{"compound": "Cl on O's site in amorphous InGaZnO4 of low density (5.24 g/cm³)", "system": "charge -1, as a chloride ion, with two electrons trapped near it, with Cl bonded to Zn at 2.51 Å, Ga at 2.52 Å", "method": "r2SCAN", "remark": "a learned potential made the glass", "maximum harmonic wavenumber ν̃_max of the defect atoms, host held fixed [1/cm]": 175, "net atomic charge of that Cl from Bader analysis [e]": -0.69}